PET-OMat-S (machine-learned potential) predicts that SrAu₂ZnSn (F222) (F222 order) has a polycrystalline shear modulus in the Voigt-Reuss-Hill approximation of 11.82 GPa, a VRH Young's modulus of 33.14 GPa, a highest phonon frequency at q = 0 for the cell used in the calculation of 146.4 cm⁻¹, a configurational energy (I-4m2 ordering taken as zero) of 5.096 meV/atom, a Poisson's ratio νH in the Hill approximation of 0.402 and a longitudinal wave velocity of the polycrystalline aggregate of 2.795 km/s.
PBEsol+SOC gives PuIn2 (Cmmm) (+0.75% biaxial strain in the (100) plane) (remark: not the ground state) a density of states within about 0.4 eV of the Fermi energy of 1.933 states/eV per atom, a highest spin moment of any atom of 4.752 μB and a largest orbital moment magnitude on any atom of 2.340 μB.
r2SCAN meta-GGA gives Ta₅Nb₅Mn₂ (Pmm2) (Pmm2 order with 41% unlike pairs) an average volume per atom of 16.8 Å3/atom.
SCAN gives In₃AlP₂Sb₂ (Amm2) (remark: doubtful: the gap is so narrow that the bands may be inverted) a direction-averaged hole mass mh (harmonic mean) of 0.258 m_e.
DFT-LDA gives NbMnRhAl (F-43m) an average volume per atom of 13.5 Å3/atom.
DD-r2SCANH predicts that HfZrMo₄O₁₆ (C2/m) has a calculated band gap of 5.18 eV.
HLE17 gives PbZn₃S₂Se₂ (Cmm2) a calculated band gap of 1.67 eV.
GGA-PBEsol gives Ag₅Ge (R32) a formation energy from the elements of 0.03 eV atom⁻¹.